[DFT (r2SCAN)] MoP (molybdenum phosphide) (space group P63/mmc), (11-20) face, 8.0 Å thick film: DOS within ~0.2 eV of E_F = 0.729 states/eV per atom
[DFT (r2SCAN)] Ta2WMo2 (space group C2/m), (100) surface, 13.0 Å film: DOS within ~0.2 eV of E_F = 0.654 states/eV per atom
[DFT (r2SCAN)] CoIrSi4 (space group P4/mmm): DOS within ~0.2 eV of E_F = 0.283 states/eV per atom
[DFT (PBE)] IrRu (space group P-6m2), (11-20) face, 6.8 Å thick film: DOS within ~0.2 eV of E_F = 1.390 states/eV per atom
[DFT-LDA] Al4CuRu (space group I422), (100) face, 11.9 Å thick film: DOS within ~0.2 eV of E_F = 0.470 states/eV per atom
[DFT (PBE)] Si2CGe (space group P3m1): DOS within ~0.2 eV of E_F = 0.187 states/eV per atom
[DFT (r2SCAN)] Fe (iron) (space group Fm-3m), (111) face, 7.9 Å thick film (remark: doubtful): DOS within ~0.2 eV of E_F = 2.276 states/eV per atom
[DFT (r2SCAN)] Ga2InAu2, (0001) slab, ~13 Å thick, indexed on the ordered crystal's axes, outermost Ga replaced by Sn: DOS within ~0.2 eV of E_F = 0.527 states/eV per atom
[DFT (PBEsol)] GaTa2C MAX phase (space group P63/mmc), (10-10) face, 13.4 Å thick film: DOS within ~0.2 eV of E_F = 0.433 states/eV per atom
[DFT (PBE)] ZrSi2-type hafnium disilicide, (001) face, 3.6 Å thick film: DOS within ~0.2 eV of E_F = 0.574 states/eV per atom
[DFT (PBE)] Pb2W (space group P6222), (0001) face, 7.6 Å thick film: DOS within ~0.2 eV of E_F = 1.344 states/eV per atom
[r2SCAN+rVV10] YbSi (space group Cmcm), (001) face, 11.5 Å thick film: DOS within ~0.2 eV of E_F = 0.194 states/eV per atom
[DFT (r2SCAN)] Ga2Y (space group P6/mmm): DOS within ~0.2 eV of E_F = 0.367 states/eV per atom, ⟨v_F⟩ = 6.804 10⁵ m/s
[r2SCAN+D3(BJ)] 3R-NbS2 (space group R3m), sheet, 2 layers: DOS within ~0.2 eV of E_F = 0.923 states/eV per atom
[DFT (PBE)] CuCoSi2 (space group Pmc21): DOS within ~0.2 eV of E_F = 0.320 states/eV per atom
[DFT (r2SCAN)] CsCl-type AgLi (space group Pm-3m), (110) face, 4.4 Å thick film: DOS within ~0.2 eV of E_F = 0.300 states/eV per atom
[DFT (PBEsol)] HfZr2N3 (space group P-3m1): DOS within ~0.2 eV of E_F = 0.299 states/eV per atom, G_VRH = 167.0 GPa, isotropic Young's modulus in the Voigt–Reuss–Hill (VRH) scheme = 417.1 GPa, elastic tensor component C11 = 487.7 GPa, elastic tensor component C12 = 151.1 GPa, elastic tensor component C13 = 192.0 GPa
[DFT (PBE)] Au (gold), (111) slab, ca. 9 Å thick, outermost gold exchanged for iron (remark: doubtful): DOS within ~0.2 eV of E_F = 0.645 states/eV per atom
[DFT-LDA] rock-salt ScP (space group Fm-3m): DOS within ~0.2 eV of E_F = 0.130 states/eV per atom
[DFT-LDA] GeIn2Te4 (space group R-3m), two-dimensional (2D) nanosheet, 2 layers thick (remark: doubtful: the result may owe much to the strain of another method's geometry): DOS within ~0.2 eV of E_F = 0.249 states/eV per atom
[DFT (PBE)] B2 FeCo (space group Pm-3m), (110) surface, 16.1 Å film: DOS within ~0.2 eV of E_F = 0.619 states/eV per atom, near-E_F spin polarization = -55.80 %, largest atomic spin magnetic moment = 2.920 μB
[DFT (PBEsol)] PdNi (space group R-3m): DOS within ~0.2 eV of E_F = 1.593 states/eV per atom, ⟨v_F⟩ = 2.916 10⁵ m/s, near-E_F spin polarization = -76.20 %, largest atomic spin magnetic moment = 0.803 μB
[DFT-LDA] SnLiMg (space group F-43m), (110) face, 9.0 Å thick film: DOS within ~0.2 eV of E_F = 0.561 states/eV per atom
[DFT-LDA] CdAg (space group Pm-3m), (110) face, 4.7 Å thick film (remark: doubtful): DOS within ~0.2 eV of E_F = 0.474 states/eV per atom